Calculated properties

| Crystal | Symmetry | Case | Functional | Remark | Result |
|---|---|---|---|---|---|
| 4H-SiC/SiO₂ heterostructure formed on the polar faces (model no. 3) | - | Si atom (bonded to 4 C at 1.80 to 1.92 Å; 1.8 Å from the defect's centre; 1.3 Å into the 4H-SiC from the interface at the C face (000-1) of 4H-SiC) at a C dangling bond (backed by three Si) (charge -1; 0.7 Å into the 4H-SiC from the interface at the C face (000-1) of 4H-SiC) in a stack | r2SCAN ΔSCF on HSE06 geometries | atoms' shifts narrowly missed their lab check; one small model of the interface; the frozen core made Si's shifts 12% too large in test molecules | defect-induced shift in the Si 2p binding energy of the same atom -1.00 eV |
| HfO₂/SiO₂/Si(110) | - | Si atom (bonded to 4 O at 1.60 to 1.64 Å; 4.0 Å from the defect's centre; 1.4 Å into the amorphous SiO2 from the Si/SiO2 interface at the channel's upper face) at a Si dangling bond (backed by three Si, a centre of the Pb family) (charge 0; spin moment 1 μB; 0.9 Å into the Si from the Si/SiO2 interface at the channel's upper face) in a stack | HSE06 ΔSCF | atoms' shifts narrowly missed their lab check; one small model of the interface; the mean of any spin-split line; the frozen core made Si's shifts 12% too large in test molecules; includes this model's interface dipole | ΔE_B(Si 2p) referenced to the mean E_B inside the Si without the defect 3.05 eV |
| diamond cubic Si | Fd-3m | interstitial F next to interstitial O, charge -1, atom: Si with 1 O at 1.65 Å, 1 F at 1.84 Å and 3 Si at 2.34 to 2.42 Å, 1.7 Å from the defect | HSE06 ΔSCF on r2SCAN geometries | such values missed their lab check; one k-point can split like atoms by about 0.3 eV; the frozen core may make Si's shifts 10 to 20% too large | binding-energy shift of the Si 2p photoemission peak from its position in the defect-free material 0.40 eV |
| SiO₂/Si(001) (model 2) | - | Si atom (bonded to 1 H at 1.49 Å, 1 O at 1.63 Å and 2 Si at 2.29 to 2.31 Å; bonded to the added H; 2.3 Å into the Si from the interface) at an O vacancy with added H (charge -1; 1.1 Å into the Si from the interface) in a stack | HSE06 ΔSCF | atoms' shifts narrowly missed their lab check; one small model of the interface; the passivant doesn't stay bonded at the defect; the frozen core made Si's shifts 12% too large in test molecules | ΔE_B(Si 2p) referenced to the mean E_B inside the Si without the defect 0.21 eV |
| 4H-SiC | - | interstitial C, 4H polytype, charge -2, on the C site with 4 Si at 1.89 Å, atom: Si with 5 C at 1.84 to 1.97 Å, 2.0 Å from the defect | r2SCAN ΔSCF | such values missed their lab check; the frozen core may make Si's shifts 10 to 20% too large | Si 2p core-level shift relative to the same site in the perfect crystal -1.11 eV; Si 2p BE shift referenced to the mean over Si sites in the pristine host -1.09 eV; initial-state component of the silicon 2p XPS chemical shift, referenced to the same crystallographic site in the defect-free host -1.00 eV; final-state relaxation contribution to the Si 2p BE shift from the perfect-lattice value at the same site -0.11 eV |
| sinoite (Si₂N₂O) | - | C-on-N substitution next to an O monovacancy, charge -1, atom: Si with 1 C at 1.76 Å and 2 N at 1.77 to 1.79 Å, 1.4 Å from the defect | HSE06 ΔSCF on r2SCAN geometries | such values missed their lab check; the frozen core may make Si's shifts 10 to 20% too large | binding-energy shift of the Si 2p photoemission peak from its position in the defect-free material -2.03 eV |